Computed values

Calculations on a neutral Co vacancy (6-fold site) in Co2Al5 (P63/mmc) (28-atom cell, Co-rich) with MACE-MPA-0 (machine-learned potential) yield a formation energy of 1.77 eV.
Calculations on Ca2LaN2 (C2/m) with rVV10 yield a density of states within about 0.4 eV of the Fermi level of 0.212 states/eV per atom.
Calculations on Cl substituting for Se (site 3 of 3) in a sheet of In4Se3S (1 in 12) with PBEsol (remark: doubtful) yield a work function of 4.14 eV.
With vdW-DF2, we obtain for the neutral V_{O} defect (4-fold site) in LiRuBi2O6 (P2_1/c, monoclinic) (vs. pure elements, 40 atoms/cell) (remark: not the ground state; doubtful: it includes the strain energy of another functional's geometry) a formation energy of 3.29 eV.
With mBEEF, we obtain for Sn4TeSe3 (Pm-3m, cubic) a volume of 28.2 Å³/atom.
With r2SCAN, we obtain for a (001)-oriented Rh5NiIn6 surface (P2/m, monoclinic) (slab thickness = 20.5 Å) a density of states within about 0.2 eV of the Fermi level of 0.422 states/eV per atom.
Calculations on Mg3SSe2 (Cc, monoclinic) with N12-SX yield a computed smallest direct gap of 4.108 eV.
With PET-MAD-S 1.6 (machine-learned potential), we obtain for Hf5ZrSi3 (Amm2) a formation energy of -0.72 eV/atom.
With r2SCAN+D3(BJ), we obtain for a sheet of V2Sn3S10 (C2/m) (1 layer) a net magnetic moment of 0.13 μB/atom.
Calculations on a (110)-oriented Nb2VMo surface (F-43m, cubic) (slab thickness = 8.9 Å) with HSEsol yield a computed band gap of 0.00 eV.
With r2SCAN, we obtain for the Ag_{Mg} defect in MgHf2C (P6_3/mmc, hexagonal) (1 of 8 replaced) a lattice constant a of 3.271 Å, a lattice constant c of 15.56 Å, a mean distance from the doped site to its 12 nearest neighbours of 3.247 Å and a change in volume per atom of -1.079 %.
Calculations on TiBi2 (I4/mcm, tetragonal) with PBEsol yield a density of states within about 0.2 eV of the Fermi level of 0.593 states/eV per atom, a shear modulus (Hill average) of 39.31 GPa, a Young's modulus (Hill average) of 101.7 GPa, an elastic constant C11 of 155.2 GPa, an elastic constant C12 of 30.56 GPa and an elastic constant C13 of 58.50 GPa.
With r2SCAN, we obtain for the neutral H_{i} defect in MnFeSi2 (P2_1, monoclinic) (vs. pure elements, 32 atoms/cell) a formation energy of 0.71 eV.
Calculations on a (100)-oriented Cs2MoOF5 surface (I4mm, tetragonal) (slab thickness = 6.4 Å) with r2SCAN yield an electron affinity of 3.08 eV.
With HSE06, we obtain for InGaSb2 (Pmc2_1, orthorhombic) a computed smallest direct gap of 0.362 eV and a hole mass (harmonic mean over directions) of 0.063 m_e. Measurements on Ga0.5In0.5Sb (alloy, F-43m) find a band gap of 0.34 eV and a hole mass of 0.28 m_e (polycrystal, 1.8e+19 carriers per cm³, 300 K, p-type, infrared reflectivity).
With MS-B86bl, we obtain for H2NiSeO5 (C2/c) an onset of strong absorption (10 per μm) of 4.227 eV, a reflectance at 589 nm of 10.49 %, a refractive index at 589 nm of 1.958, an extinction coefficient at 589 nm of 0.000, a refractive index at 193 nm of 1.930 and an extinction coefficient at 193 nm of 0.514.